DFT results

1. yttrium monofluoride (space group P-3m1): PBE total magnetic moment per atom 0.00 μB per atom
2. Mn4O5 (space group P2/c): r2SCAN total magnetic moment per atom 0.00 μB per atom
3. TiPd2Zn (space group I4/mmm): r2SCAN total magnetic moment per atom 0.00 μB per atom
4. Sc2VIr5B2 (space group P4/mbm): PBE total magnetic moment per atom 0.08 μB per atom
5. Ni2Sc3B2N3 (space group I4/mmm): r2SCAN total magnetic moment per atom 0.00 μB per atom
6. BeHF (space group C2/m): r2SCAN+rVV10 total magnetic moment per atom 0.00 μB per atom
7. Na2NiF4 (space group Cmmm): r2SCAN+rVV10 (remark: the magnetic order is undecided) total magnetic moment per atom 0.29 μB per atom
8. Mg3CdS4 (space group P-43m): HSEsol total magnetic moment per atom 0.00 μB per atom
9. Rb2Cu2TiS4 (space group P4_2/mcm): r2SCAN+rVV10 total magnetic moment per atom 0.00 μB per atom
10. Mo5P4 (space group I4/m): PBE total magnetic moment per atom 0.00 μB per atom
11. Hf2Ti2Nb2Mo3 (space group I4/mmm): PBE total magnetic moment per atom 0.00 μB per atom
12. NaMg2PBr2 (space group R-3m): r2SCAN+rVV10 total magnetic moment per atom 0.00 μB per atom